{"compound": "monoclinic MnAu6Zn5", "space_group": "P2/m, no. 10", "method": "r²SCAN", "E_form [eV/atom]": -0.24}
{"compound": "Sc4Pt5In", "space_group": "P4/mmm", "method": "r²SCAN", "shortest Sc–Pt distance [angstrom]": 2.78, "shortest Pt–In distance [angstrom]": 2.89}
{"compound": "orthorhombic CsFeS2", "space_group": "Immm, no. 71", "method": "r2SCAN+rVV10", "net spin moment [Bohr magnetons per atom]": 0.00}
{"compound": "monoclinic Bi2CuMnO6", "space_group": "C2, no. 5", "method": "r2SCAN+U", "B0 [GPa]": 116}
{"compound": "trigonal MgCrPuO6", "space_group": "P-31c, no. 163", "method": "r2SCAN+U", "Cr 3d orbital occupancy per atom": 4.0, "occupied Cr 3d band center relative to the valence band maximum [eV]": -2.97, "Pu 6d orbital occupancy per atom": 1.5, "occupied Pu 6d band center relative to the valence band maximum [eV]": -4.44, "Pu 5f orbital occupancy per atom": 4.7, "occupied Pu 5f band center relative to the valence band maximum [eV]": -2.76}
{"compound": "Na2TeBr6", "space_group": "R-3", "method": "r2SCAN+rVV10", "EFG Vzz (Na) [×10²¹ V/m²]": 0.16, "EFG asymmetry parameter η at the Na site": 0.00, "size of the Na NMR quadrupolar coupling CQ [MHz]": 0.403, "highest Na NQR frequency [MHz]": 0.202, "EFG Vzz (Te) [×10²¹ V/m²]": 0.193, "EFG asymmetry parameter η at the Te site": 0.00}
{"compound": "tetragonal Sc3Ru2Cu", "space_group": "P4/mmm, no. 123", "method": "r²SCAN", "ε″ (interband, 3 eV)": 11, "ε″ (interband, 5 eV)": 11}
{"compound": "orthorhombic GeSe", "space_group": "Pmmn, no. 59", "method": "r²SCAN", "elastic constant C44 [GPa]": 4.6, "elastic constant C55 [GPa]": 34.3, "elastic constant C66 [GPa]": 26.4}
{"compound": "Hf3Co2Ru", "space_group": "P4/mmm", "method": "r²SCAN", "shortest Hf–Co distance [angstrom]": 2.75, "shortest Hf–Ru distance [angstrom]": 2.79}
{"compound": "Na2PbPuTe4", "space_group": "P2/m", "method": "r2SCAN+rVV10", "energy separation to the next valence band of the same spin [eV]": 0.00}
{"compound": "monoclinic ordered SnI0.5Cl1.5", "space_group": "C2/m, no. 12", "method": "r2SCAN+rVV10", "shortest Sn–Cl distance [angstrom]": 2.58, "shortest Sn–I distance [angstrom]": 3.06}
{"compound": "triclinic C10H10FNO3S", "space_group": "P-1, no. 2", "method": "r2SCAN+rVV10", "N 2p orbital occupancy per atom": 3.6, "occupied N 2p band center relative to the valence band maximum [eV]": -5.84, "S 3p orbital occupancy per atom": 2.7, "occupied S 3p band center relative to the valence band maximum [eV]": -4.55, "F 2p orbital occupancy per atom": 5.3, "occupied F 2p band center relative to the valence band maximum [eV]": -6.05}
{"compound": "tetragonal Rh2AgGa2", "space_group": "P4/mbm, no. 127", "method": "r²SCAN", "CIELAB lightness L*": 77, "CIELAB a*": 2, "CIE 1976 b* coordinate": 16, "CIELAB chroma C*": 16}
{"compound": "tetragonal LaPd2In2", "space_group": "I4/mmm, no. 139", "method": "r²SCAN", "size of the Pd NMR quadrupolar coupling CQ [MHz]": 60.1, "highest Pd NQR frequency [MHz]": 18.0, "EFG Vzz (In) [×10²¹ V/m²]": -5.76, "EFG asymmetry parameter η at the In site": 0.00, "size of the In NMR quadrupolar coupling CQ [MHz]": 108, "highest In NQR frequency [MHz]": 17.9}
{"compound": "rhombohedral Rb2Ga(IO3)6", "space_group": "R-3, no. 148", "method": "r²SCAN", "D(EF) with spin-orbit interaction [per eV per atom]": 0.30}
{"compound": "orthorhombic Y2IrSi", "space_group": "Amm2, no. 38", "method": "r²SCAN", "elastic constant C11 [GPa]": 134, "elastic constant C12 [GPa]": 92.5, "elastic constant C13 [GPa]": 95.6, "elastic constant C22 [GPa]": 124, "elastic constant C23 [GPa]": 66.5, "elastic constant C33 [GPa]": 135}